Calculated properties

| compound | symmetry | system | measured | theory | remark | result |
|---|---|---|---|---|---|---|
| Nb4CN3 | P4/mmm | - | - | DFT-PBE | - | average DOS within approximately ±0.2 eV of the Fermi level 0.445 states/eV per atom |
| AgCd | Pm$\bar{3}$m | - | - | DFT-r2SCAN | - | average DOS within approximately ±0.2 eV of the Fermi level 0.245 states/eV per atom; average v$_{F}$ 15.12 10⁵ m/s; isotropically averaged Drude plasma energy 9.326 eV; direction-averaged ρλ 9.023 10⁻¹⁶ Ω m² |
| Ti$_{3}$AlC | Pm$\bar{3}$m | - | - | DFT-PBE | - | average DOS within approximately ±0.2 eV of the Fermi level 0.603 states/eV per atom |
| NbMoRhAl | P4mm | - | - | DFT-r2SCAN | - | average DOS within approximately ±0.2 eV of the Fermi level 0.809 states/eV per atom; average v$_{F}$ 2.882 10⁵ m/s; isotropically averaged Drude plasma energy 4.200 eV; in-plane Drude plasma frequency 4.565 eV; Drude plasma energy ħω_p along the c axis 3.352 eV; direction-averaged ρλ 10.19 10⁻¹⁶ Ω m² |
| ordered Hf$_{0.5}$Zr$_{0.5}$N | P$\bar{6}$m2 | - | - | DFT-PBEsol | - | average DOS within approximately ±0.2 eV of the Fermi level 0.259 states/eV per atom; Voigt–Reuss–Hill shear modulus 162.6 GPa; VRH-averaged elastic modulus E 406.7 GPa; elastic stiffness constant C$_{11}$ 523.8 GPa; elastic stiffness constant C$_{12}$ 151.1 GPa; elastic stiffness constant C$_{13}$ 134.3 GPa |
| hcp cadmium metal | - | - | - | PBEsol+D3(BJ) | - | average DOS within approximately ±0.2 eV of the Fermi level 0.214 states/eV per atom; average v$_{F}$ 14.17 10⁵ m/s |
| copper (Cu) | - | - | - | DFT-PBE | - | average DOS within approximately ±0.2 eV of the Fermi level 0.306 states/eV per atom; average v$_{F}$ 10.86 10⁵ m/s |
| CaZn2Sb2 | P-3m1 | - | - | DFT-PBEsol | - | average DOS within approximately ±0.2 eV of the Fermi level 0.049 states/eV per atom; elastic stiffness constant C$_{11}$ 92.47 GPa; elastic stiffness constant C$_{12}$ 36.43 GPa; elastic stiffness constant C$_{13}$ 29.25 GPa; elastic stiffness constant C$_{33}$ 77.32 GPa; elastic stiffness constant C$_{44}$ -1.63 GPa |
| Cu3Au-type Pt$_{3}$In | - | - | - | DFT-PBEsol | - | average DOS within approximately ±0.2 eV of the Fermi level 0.750 states/eV per atom; average v$_{F}$ 3.922 10⁵ m/s; isotropically averaged Drude plasma energy 4.954 eV; direction-averaged ρλ 9.370 10⁻¹⁶ Ω m² |
| AlB2-type vanadium diboride | P6/mmm | - | Young's modulus 510 GPa | DFT-PBEsol | - | average DOS within approximately ±0.2 eV of the Fermi level 0.391 states/eV per atom; average v$_{F}$ 5.029 10⁵ m/s; Voigt–Reuss–Hill shear modulus 255.3 GPa; VRH-averaged elastic modulus E 596.3 GPa; elastic stiffness constant C$_{11}$ 709.2 GPa; elastic stiffness constant C$_{12}$ 126.8 GPa |
| sudburyite (palladium antimonide) | P6$_{3}$/mmc | - | - | LAK | doubtful | average DOS within approximately ±0.2 eV of the Fermi level 0.459 states/eV per atom; average v$_{F}$ 7.921 10⁵ m/s |
| B2 rhodium aluminide | - | at 6 GPa | - | DFT (LDA) | - | average DOS within approximately ±0.2 eV of the Fermi level 0.252 states/eV per atom; average v$_{F}$ 5.378 10⁵ m/s; Voigt–Reuss–Hill shear modulus 114.0 GPa; VRH-averaged elastic modulus E 297.3 GPa; elastic stiffness constant C$_{11}$ 370.3 GPa; elastic stiffness constant C$_{12}$ 195.2 GPa |
| antifluorite magnesium stannide | - | - | - | SCAN | - | average DOS within approximately ±0.2 eV of the Fermi level 0.051 states/eV per atom |
| ZrTa3C4 | Pmmm | - | - | WC | - | average DOS within approximately ±0.2 eV of the Fermi level 0.324 states/eV per atom |
| strontium monosilicide (SrSi) | Cmcm | - | - | DFT-PBE | - | average DOS within approximately ±0.2 eV of the Fermi level 0.378 states/eV per atom |
| RuCoSi$_{2}$ | P4/mmm | - | - | DFT-PBE | - | average DOS within approximately ±0.2 eV of the Fermi level 0.480 states/eV per atom; average v$_{F}$ 3.799 10⁵ m/s |
| Zr2RuSi | P63/mmc | - | - | DFT-r2SCAN | - | average DOS within approximately ±0.2 eV of the Fermi level 0.811 states/eV per atom; elastic stiffness constant C$_{11}$ 111.9 GPa; elastic stiffness constant C$_{12}$ 139.9 GPa; elastic stiffness constant C$_{13}$ 121.9 GPa; elastic stiffness constant C$_{33}$ 196.3 GPa; elastic stiffness constant C$_{44}$ 66.06 GPa |
| C54 titanium disilicide | - | -1.5% uniaxial strain along [010] | - | DFT (LDA) | - | average DOS within approximately ±0.2 eV of the Fermi level 0.351 states/eV per atom; E$_{strain}$ 3.498 meV atom⁻¹; uniaxial tensile stress (negative in compression) -5.488 GPa |
| B1 zinc sulphide | - | - | - | MS2 | doubtful | average DOS within approximately ±0.2 eV of the Fermi level 0.053 states/eV per atom |
| NaAlSi | P4/nmm | at 4 GPa | - | r2SCAN+rVV10 | - | average DOS within approximately ±0.2 eV of the Fermi level 0.091 states/eV per atom |
| Mo$_{2}$CSi | P$\bar{6}$m2 | - | - | DFT-r2SCAN | - | average DOS within approximately ±0.2 eV of the Fermi level 0.352 states/eV per atom; average v$_{F}$ 4.432 10⁵ m/s; Voigt–Reuss–Hill shear modulus 157.9 GPa; VRH-averaged elastic modulus E 396.3 GPa; elastic stiffness constant C$_{11}$ 413.7 GPa; elastic stiffness constant C$_{12}$ 168.6 GPa |
| TaNb$_{2}$ | Fd$\bar{3}$m | - | - | AM05 | - | average DOS within approximately ±0.2 eV of the Fermi level 0.722 states/eV per atom |
| CaNi$_{2}$Si$_{2}$ | I4/mmm | on the lattice of LaNi2Si2 | - | DFT-PBEsol | - | average DOS within approximately ±0.2 eV of the Fermi level 0.593 states/eV per atom; isotropically averaged Drude plasma energy 5.405 eV; in-plane Drude plasma frequency 5.388 eV; Drude plasma energy ħω_p along the c axis 5.438 eV; direction-averaged ρλ 9.617 10⁻¹⁶ Ω m²; basal-plane ρλ 9.102 10⁻¹⁶ Ω m² |
| α-Zr | P63/mmc | - | - | DFT-r2SCAN | - | average DOS within approximately ±0.2 eV of the Fermi level 0.853 states/eV per atom; average v$_{F}$ 3.715 10⁵ m/s; isotropically averaged Drude plasma energy 4.062 eV; in-plane Drude plasma frequency 3.938 eV; Drude plasma energy ħω_p along the c axis 4.300 eV; direction-averaged ρλ 14.54 10⁻¹⁶ Ω m² |